La₃NOS₂ (C2/m) was studied in r2SCAN+D4, where its mean electron effective mass equals 1.02 electron masses.
Sr₂Cd₄AlInSi₂ (C2) (lattice parameters set to Sr₂Zn₄AlInSi₂ values) was studied in DFT-LDA, where its density of states within about 0.2 eV of the Fermi level equals 0.225 states/eV per atom.
Within HISS, CaIn₄Zn₂ (I4/mmm) is found to have a calculated band gap of 0.00 eV.
Zr₂N₂O (I4/mmm) was studied in r2SCAN meta-GGA (remark: doubtful), where its mean electron effective mass equals 0.37 electron masses.
Within r2SCAN meta-GGA, Hg₄Zn₂S₃Se₃ (P3m1) (-1.5% (0001) biaxial strain) is found to have a volume of 25.0 Å³ per atom.
Within DFT (PBEsol), Pt₂CuAl (Pmmm) is found to have a density of states within about 0.2 eV of the Fermi level of 0.241 states/eV per atom, a shear modulus (Hill average) of 83.90 GPa, a Young's modulus (Hill average) of 223.4 GPa, a Drude plasma energy (mean over directions) of 6.276 eV, a resistivity times mean free path, ρλ (mean over directions) of 11.91 10⁻¹⁶ Ω m² and an energy relative to the I4/mmm structure of 24.89 meV/atom.
Within DFT (PBEsol), MgYAlSn₂ (P3m1) is found to have a bulk modulus of 57 GPa.
Within HSE06 hybrid DFT, Ti₂Fe (Cmcm) is found to have a lowest optical phonon at the zone centre (negative if imaginary) of 144.3 cm⁻¹.
Cu2NiPbO4 (P2/m) was studied in PET-OMat-S (machine-learned potential) (remark: not the ground state), where its bulk modulus equals 104 GPa.
HgZnSe₂ (Pmc2₁) was studied in r2SCAN meta-GGA (remark: without LO-TO splitting), where its highest zone-center phonon frequency equals 215 cm⁻¹.
PtPbBiO6 (P312) (-1.2% biaxial strain in the (0001) plane) was studied in r2SCAN meta-GGA, where its density of states within about 0.2 eV of the Fermi level equals 0.303 states/eV per atom, its energy relative to the unstrained cell equals 2.835 meV/atom and its mean in-plane stress, positive in tension equals -2.726 GPa.
In the lab, SrSc2O4 (Pnma) shows a density of 4.59 g/cm³. Within r2SCAN meta-GGA, strontium scandate (Ama2) is found to have a lattice constant a of 8.751 Å, a lattice constant b of 9.475 Å, a lattice constant c of 5.739 Å, a density of 3.371 g/cm³, a mean distance to the nearest neighbour of 2.035 Å and a shortest distance from Sr to its first shell of neighbours of 2.437 Å.